DFT results

crystal & symmetry & case & theory & remark & result \\
\hline
ordered Sc0.6Ga0.4N & - & (001)-oriented film, ≈8-Å-thick layer, film plane {110} in the underlying cubic frame, outermost N exchanged for As & GGA-PBEsol & - & average nearest-neighbor distance 2.221 Å; geometric thickness (center to center of the outermost atoms) 8.391 Å; substituent–host nearest-neighbor distance in the film 2.522 Å \\
Nb2W & #139 & (001) face, 14.6-Å-thick slab & r²SCAN & - & average nearest-neighbor distance 2.759 Å; film thickness measured between the outermost atomic centers 12.87 Å; shortest interatomic distance 2.717 Å \\
Mn3Au4 & #139 & (110) face, 7.0-Å-thick slab & GGA-PBEsol & not the ground state & average nearest-neighbor distance 2.666 Å; film thickness measured between the outermost atomic centers 4.746 Å; shortest interatomic distance 2.600 Å \\
TiRh3 & Pm-3m & (111) surface, 6.6 Å film & r²SCAN & - & average nearest-neighbor distance 2.624 Å; film thickness measured between the outermost atomic centers 4.306 Å; shortest interatomic distance 2.591 Å \\
Zr4In2N & I41/amd & (001) surface, 13.8 Å film & r²SCAN & - & average nearest-neighbor distance 2.488 Å; film thickness measured between the outermost atomic centers 11.60 Å; shortest interatomic distance 2.204 Å \\
lead hafnate & #12 & (110) face, 7.5-Å-thick slab & HSE06 & - & average nearest-neighbor distance 2.067 Å; film thickness measured between the outermost atomic centers 6.468 Å; shortest interatomic distance 1.961 Å \\
InCdBr3 & Pnma & (010) surface, 8.1 Å film & GGA-PBEsol & - & average nearest-neighbor distance 2.678 Å; film thickness measured between the outermost atomic centers 9.247 Å; shortest interatomic distance 2.560 Å \\
dysprosium aluminate & #62 & (001) face, 10.3-Å-thick slab & GGA-PBEsol & doubtful & average nearest-neighbor distance 1.948 Å; film thickness measured between the outermost atomic centers 9.547 Å; shortest interatomic distance 1.826 Å \\